{"compound": "Al2Ga2N3P", "space_group": "No. 8", "method": "hybrid DFT (HSE06)", "harmonic average of the effective mass of holes over crystal directions [mₑ]": 0.354, "enthalpy of mixing ΔH_mix from the Cm end members Ga4N3P and Al4N3P [meV atom⁻¹]": -25.17}
{"compound": "InGeTe3", "space_group": "No. 162", "method": "HSE06+D3(BJ)", "harmonic average of the effective mass of holes over crystal directions [mₑ]": 0.326, "Voigt–Reuss–Hill shear modulus [GPa]": 20.11, "Hill-averaged Young's modulus [GPa]": 50.55, "C11 [GPa]": 87.02, "C12 [GPa]": 27.56, "C13 [GPa]": 16.01}
{"compound": "Al8PAs5Sb2", "space_group": "No. 160", "method": "DFT (PBEsol)", "harmonic average of the effective mass of holes over crystal directions [mₑ]": 0.274, "Voigt–Reuss–Hill shear modulus [GPa]": 36.65, "Hill-averaged Young's modulus [GPa]": 93.10, "C11 [GPa]": 122.6, "C12 [GPa]": 42.30}
{"compound": "Pb2ZnSeS2", "space_group": "No. 15", "method": "DFT (r2SCAN)", "harmonic average of the effective mass of holes over crystal directions [mₑ]": 0.383}
{"compound": "Pt2Cl5F3", "space_group": "No. 8", "method": "DFT (r2SCAN)", "remark": "doubtful", "harmonic average of the effective mass of holes over crystal directions [mₑ]": 2.280}
{"compound": "TlHCl2", "space_group": "No. 166", "method": "BEEF-vdW", "harmonic average of the effective mass of holes over crystal directions [mₑ]": 3.058, "C11 [GPa]": 11.26, "C12 [GPa]": 8.98, "C13 [GPa]": 10.44, "C33 [GPa]": 19.20}
{"compound": "Cd2Ge2AsP3", "space_group": "No. 5", "method": "hybrid DFT (HSE06)", "harmonic average of the effective mass of holes over crystal directions [mₑ]": 0.180, "enthalpy of mixing ΔH_mix from the I-42d end members CdGeP2 and CdGeAs2 [meV atom⁻¹]": 3.348}
{"compound": "K2HgPbO4", "space_group": "No. 10", "method": "mBJ", "harmonic average of the effective mass of holes over crystal directions [mₑ]": 1.764}
{"compound": "Al3Ga3P4As2", "space_group": "No. 156", "method": "DFT (PBEsol)", "harmonic average of the effective mass of holes over crystal directions [mₑ]": 0.245, "Voigt–Reuss–Hill shear modulus [GPa]": 46.37, "Hill-averaged Young's modulus [GPa]": 116.7, "C11 [GPa]": 150.6, "C12 [GPa]": 49.35}
{"compound": "MgHgS2", "space_group": "I-42d", "method": "DFT (r2SCAN)", "harmonic average of the effective mass of holes over crystal directions [mₑ]": 0.571}
{"compound": "Be2Zn4S5Se", "space_group": "P3m1", "method": "DFT (PBEsol)", "harmonic average of the effective mass of holes over crystal directions [mₑ]": 0.410, "Voigt–Reuss–Hill shear modulus [GPa]": 38.14, "Hill-averaged Young's modulus [GPa]": 98.74, "C11 [GPa]": 129.2, "C12 [GPa]": 56.32}
{"compound": "ScAuO2", "space_group": "No. 166", "method": "vdW-DF-cx", "harmonic average of the effective mass of holes over crystal directions [mₑ]": 0.368}
{"compound": "HgZn5Se6", "space_group": "No. 156", "method": "DFT (r2SCAN)", "harmonic average of the effective mass of holes over crystal directions [mₑ]": 0.349}
{"compound": "CsRbCa2Sb2", "space_group": "No. 99", "method": "DFT (PBEsol)", "remark": "doubtful", "harmonic average of the effective mass of holes over crystal directions [mₑ]": 0.941}
{"compound": "Li3PSe4", "space_group": "No. 121", "method": "DFT (PBEsol)", "harmonic average of the effective mass of holes over crystal directions [mₑ]": 0.925, "Voigt–Reuss–Hill shear modulus [GPa]": 7.97, "Hill-averaged Young's modulus [GPa]": 21.88, "C11 [GPa]": 40.82, "C12 [GPa]": 23.68}
{"compound": "Ga4AlP2Bi2Sb", "space_group": "No. 8", "method": "hybrid DFT (HSE06)", "harmonic average of the effective mass of holes over crystal directions [mₑ]": 0.057, "enthalpy of mixing ΔH_mix from the Cm end members Ga4AlP2Sb3 and Ga4AlP2Bi3 [meV atom⁻¹]": 3.291}
{"compound": "Cu2B2STe2Se", "space_group": "No. 5", "method": "DFT (PBEsol)", "harmonic average of the effective mass of holes over crystal directions [mₑ]": 0.282, "Voigt–Reuss–Hill shear modulus [GPa]": 44.75, "Hill-averaged Young's modulus [GPa]": 115.2, "highest Gamma-point phonon wavenumber of the calculated cell [cm⁻¹]": 600.2, "enthalpy of mixing ΔH_mix from the C2 end members Cu2B2SSe3 and Cu2B2STe3 [meV atom⁻¹]": 20.01, "VRH Poisson's ratio": 0.287}
{"compound": "SrPtH4", "space_group": "No. 71", "method": "MS2", "remark": "doubtful", "harmonic average of the effective mass of holes over crystal directions [mₑ]": 1.195}
{"compound": "Bi4As2Se3O", "space_group": "No. 8", "method": "DFT (r2SCAN)", "harmonic average of the effective mass of holes over crystal directions [mₑ]": 0.284}
{"compound": "InAl2SeS2", "space_group": "No. 12", "method": "r2SCAN+D3(BJ)", "harmonic average of the effective mass of holes over crystal directions [mₑ]": 1.445, "highest Gamma-point phonon wavenumber of the calculated cell [cm⁻¹]": 479.1, "enthalpy of mixing ΔH_mix from the C2/m end members InAl2S3 and InAl2Se3 [meV atom⁻¹]": -4.237}
{"compound": "Sb2O2S", "space_group": "Pnnm", "method": "OFR2", "harmonic average of the effective mass of holes over crystal directions [mₑ]": 0.589}
{"compound": "Pb3Sc4O9", "space_group": "R-3", "method": "EV93", "harmonic average of the effective mass of holes over crystal directions [mₑ]": 1.501}
{"compound": "CsCaBrCl2", "space_group": "P4/mbm", "method": "DFT (r2SCAN)", "harmonic average of the effective mass of holes over crystal directions [mₑ]": 1.575, "highest Gamma-point phonon wavenumber of the calculated cell [cm⁻¹]": 253.4, "enthalpy of mixing ΔH_mix from the P4/mbm end members CsCaCl3 and CsCaBr3 [meV atom⁻¹]": 1.632}
{"compound": "PbLa2SnO6", "space_group": "No. 146", "method": "DFT (r2SCAN)", "harmonic average of the effective mass of holes over crystal directions [mₑ]": 2.048}
{"compound": "NaLiS", "space_group": "P42/mmc", "method": "SCAN+rVV10", "remark": "doubtful", "harmonic average of the effective mass of holes over crystal directions [mₑ]": 0.963}
{"compound": "CaMn3O6", "space_group": "No. 146", "method": "DFT (PBEsol)", "harmonic average of the effective mass of holes over crystal directions [mₑ]": 2.546, "Voigt–Reuss–Hill shear modulus [GPa]": 67.64, "Hill-averaged Young's modulus [GPa]": 175.8, "C11 [GPa]": 291.1, "C12 [GPa]": 143.9, "C13 [GPa]": 84.91}
{"compound": "Al4SnSiTe2", "space_group": "I-4", "method": "DFT-LDA", "harmonic average of the effective mass of holes over crystal directions [mₑ]": 0.214, "Voigt–Reuss–Hill shear modulus [GPa]": 29.16, "Hill-averaged Young's modulus [GPa]": 73.98, "C11 [GPa]": 79.64, "C12 [GPa]": 40.76}
{"compound": "Zn4HgTe5", "space_group": "No. 160", "method": "DFT (r2SCAN)", "harmonic average of the effective mass of holes over crystal directions [mₑ]": 0.237}
{"compound": "Na2ThCl6", "space_group": "No. 162", "method": "r2SCAN+D3(BJ)", "harmonic average of the effective mass of holes over crystal directions [mₑ]": 1.701, "highest Gamma-point phonon wavenumber of the calculated cell [cm⁻¹]": 291.6}
{"compound": "Mg2SiSe4", "space_group": "No. 121", "method": "hybrid DFT (HSE06)", "remark": "doubtful", "harmonic average of the effective mass of holes over crystal directions [mₑ]": 0.920}
{"compound": "Al3PAsSb", "space_group": "No. 20", "method": "DFT (PBEsol)", "harmonic average of the effective mass of holes over crystal directions [mₑ]": 0.289, "Voigt–Reuss–Hill shear modulus [GPa]": 37.15, "Hill-averaged Young's modulus [GPa]": 94.52, "VRH Poisson's ratio": 0.272, "Vickers hardness (empirical model) [GPa]": 5.610}
{"compound": "Al3NP2", "space_group": "No. 21", "method": "r2SCAN+SOC", "harmonic average of the effective mass of holes over crystal directions [mₑ]": 0.516}